Calculated properties

[SOGGA11] CoC4N2H4Br2 in Cmmm: calculated Eg = 0.24 eV
[DFT (r2SCAN)] Au5Mn2Sb in I4/mmm: calculated density = 13.96 g cm⁻³, mean nearest-neighbour distance = 2.817 Å, lattice parameter a = 4.163 Å, lattice parameter c = 16.70 Å, average nearest-neighbor distance at the 12-coordinate Au site = 2.973 Å
[hybrid DFT (HSE06)] Hg2MgS2Se in Cmc21: calculated density = 6.050 g cm⁻³, mean nearest-neighbour distance = 2.510 Å, lattice parameter a = 12.53 Å, b = 7.264 Å, lattice parameter c = 6.859 Å, average nearest-neighbor distance at the 4-coordinate Mg site = 2.512 Å
[rVV10] C10H34N4Li2O22P4 in P-1 (remark: doubtful: the cell isn't fully relaxed): mean atomic volume = 8.6 A^3/atom
[DFT-PBEsol] Al2B2P3Sb in P3m1: formation energy = -0.07 eV/atom
[DFT (r2SCAN)] ordered Hf0.75Zr0.25O2 in Amm2, +1% (001) biaxial strain: strain-induced change in total energy = 4.114 meV per atom, ⟨σ∥⟩ (tension positive) = 5.836 GPa
[BEEF-vdW] CrSe2Te4W2 in P3m1, ferromagnetic configuration: density of states within about 0.4 eV of the Fermi energy = 0.375 states/eV per atom, degree of spin polarisation around EF = 40.15 %, largest atomic spin magnetic moment = 2.484 μ_B
[DFT-PBEsol] GdAlH6 in R-3m: formation energy = -0.35 eV/atom